First-principles data

Compound; System; Theory; Remark; Energy of the parent bulk crystal relative to the bulk monoclinic (P21/c) phase [meV per cation]
slab model of the tetragonal HfO2 (001) surface (P42/nmc, free-standing, 6 cation layers); Miller indices refer to a 3.6 × 3.6 × 5.2 Å cell, 1 O per 25 Å² cell on each surface replaced by 2 F each; PBEsol on r2SCAN+rVV10 geometries; not checked against measurements; 134.8
freestanding (001)-oriented Hf0.5Zr0.5O2 thin film 6 cation layers thick, cut from the ferroelectric orthorhombic Pca2_1 phase; HCl coverage of 1 per 26 Å² on each side, polar axis along [001], Hf and Zr on alternating planes, faces identified by the as-cut polarization; one-shot HSE06 on r2SCAN+rVV10 orbitals and geometries; not checked against measurements; 66.7
a free-standing (111) film of 5 cation layers cut from polar orthorhombic (Pca21) ZrO2; polar axis c, 1×2 cell, with 1 × (OH⁻ added on the positive face and H⁺ added on the negative face) per 92 Å² cell; one-shot HSE06 on r2SCAN+rVV10 orbitals and geometries; not checked against measurements; 62.4